Calculated properties

## Si dangling bond backed by two C and one N near the nitrided SiO2/4H-SiC(11-20) interface, 0.6 Å into the 4H-SiC from interface 1, total charge 0, reaction: Si-H → H in one of that atom's back bonds
RPBE results
remark: one path at one site in one model; the bonds that change differ from those named; the same calculation in HSE06 missed its lab check
energy barrier from the initial state to the transition state: 3.04 eV
E_a,rev: 0.51 eV
reaction energy (negative = exothermic): 2.53 eV

## single Xe atom on freestanding graphene with one N-substituted nanopore (six-carbon ring removed, all 6 rim C atoms replaced)
rev-vdW-DF2 on r²SCAN+rVV10 geometries results
remark: r2SCAN+rVV10 missed its lab check on the few such cases measured
adsorption energy E_ads in the physisorbed state (negative when bound): -0.228 eV

## a-Si3N4 with 4.3 NH2/nm² and 4.3 NH/nm², reaction nPrCOOH → C4H7O2* + H* (by O-H scission, opening one of the surface's Si-N bonds; nPrCOOH = butanoic acid), supercell area 1.16 nm², p_gas = 10 Pa
transition-state theory on r²SCAN+rVV10 results
remark: this method missed its lab check on sticking probabilities; its edge-sharing tetrahedra may be unusually reactive; one patch of a glass that a learned potential made; the product can fall back, so it assumes a further step that takes 1 s; the slab has a lower form; with estimated vibrations
log10(r_net / s⁻¹) per site at 150 °C, competing reactions neglected: -0.6
log10(r_net / s⁻¹) per site at 250 °C, competing reactions neglected: -3.1
log10(r_net / s⁻¹) per site at 350 °C, competing reactions neglected: -4.9
log10(r_net / s⁻¹) per site at 450 °C, competing reactions neglected: -6.1

## wurtzite AlN doped with Zn on 6.25% of cation sites and charge-compensated by vacancies on 2.08% of the N sites, zero stress, single Al45Zn3N47 SQS, monodomain state
r²SCAN+rVV10 results
remark: this method missed its lab check
piezoelectric coefficient d33: 5.8 pm/V
piezoelectric coefficient d31: -2.3 pm/V
piezoelectric coefficient d15: -2.9 pm/V
piezoelectric strain coefficient d33,f of a laterally clamped film, along c: 4.45 pm/V

## Cu(111) (clean surface), reaction C2H5O* → C2H5* + O* at a full inhibitor layer of ethanol (bound by EtOH → C2H5O* + ½ H2; 4.7 per nm²), 1.48 nm² surface unit cell
transition-state theory on rev-vdW-DF2//r²SCAN+rVV10 results
remark: r2SCAN+rVV10 missed its lab check on layers' densities and losses; the product can fall back, so it assumes a further step that takes 1 s; the products may lie far above their lowest places; with estimated vibrations
log10(r_net / s⁻¹) per site at 150 °C, competing reactions neglected: -10.0
log10(r_net / s⁻¹) per site at 250 °C, competing reactions neglected: -8.0
log10(r_net / s⁻¹) per site at 350 °C, competing reactions neglected: -6.7
log10(r_net / s⁻¹) per site at 450 °C, competing reactions neglected: -5.7

## bare Ru(0001), HfCl4 adsorbed on a full inhibitor layer of 1,2,4-triazole (bound by triazole → C2H3N3*; 3.8 per nm²), 1.57 nm² cell
transition-state theory on r²SCAN+rVV10 results
remark: not checked against measurements; with estimated vibrations
k_B T² d ln k_des/dT for molecular desorption at 250 °C: 2.61 eV
log10 of the prefactor of molecular desorption in s⁻¹ at 250 °C: 17.6
log10 of the rate constant for non-dissociative desorption in s⁻¹ at 150 °C: -13.6
log10 of the rate constant for non-dissociative desorption in s⁻¹ at 250 °C: -7.6
log10 of the rate constant for non-dissociative desorption in s⁻¹ at 350 °C: -3.6

## gas-phase reaction Ti(iBu)(NMe2)3 → TiH(NMe2)3 + Me2C=CH2
PBE0-D3(BJ) results
remark: not checked against measurements
reaction enthalpy ΔH_r at T = 298 K: 111.9 kJ/mol
entropy change of the reaction at 298 K and 1 bar: 173 J/(mol K)

## polar o-ZrO2 co-doped with cation-site Gd (12.5%) and anion-site F (6.25%), 0 GPa, Zr28Gd4O60F4 quasirandom supercell, single configuration
r²SCAN+rVV10 results
remark: not checked against measurements; 4f levels left out
calculated band gap (counting any defect levels): 4.38 eV